First-principles data

compound  system  method  remark  result
reaction Rh(Cp)* + O* → Rh* + cyclo[CH(O)CHCHCHCH]* on Rh(100)  -  harmonic transition-state theory on r2SCAN+rVV10//rev-vdW-DF2  the same calculation in rev-vdW-DF2 missed its lab check on barriers  log10 of the forward reaction rate per site in s⁻¹ at unit coverages and 200 °C -8.2; log10 of the forward reaction rate per site in s⁻¹ at unit coverages and 300 °C -4.8; log10 of the forward reaction rate per site in s⁻¹ at unit coverages and 400 °C -2.4; lg(k_rev/s⁻¹) at 300 °C, site-normalised, unit coverages 0.3
acac dissociation from adsorbed Al(acac)(CH3) to Al(CH3)* + acac* on Mo(111)  acac: acetylacetonate  harmonic transition-state theory on rev-vdW-DF2  this method missed its lab check on barriers  log10 kf(200 °C) in s⁻¹ -2.7; log10 kf(300 °C) in s⁻¹ 0.4; log10 kf(400 °C) in s⁻¹ 2.5; lg(k_rev/s⁻¹) at 300 °C, site-normalised, unit coverages 1.6
Ir(CH2CHCH2)3(a) → Ir(CH2CHCH2)2(CH2CHCH)(a) + H(a) on the Ir(211) surface with a preadsorbed hydrogen density of 5.5 atoms/nm²  1.82 nm² cell  harmonic transition-state theory on optB88-vdW//rev-vdW-DF2  the same calculation in rev-vdW-DF2 missed its lab check on clean surfaces' barriers; the barrier may be too high, as the path starts above the reactants' lowest state; may be too fast, as any rise to the separated fragments isn't counted  log10 kf(200 °C) in s⁻¹ 7.7; log10 kf(300 °C) in s⁻¹ 8.7; log10 kf(400 °C) in s⁻¹ 9.4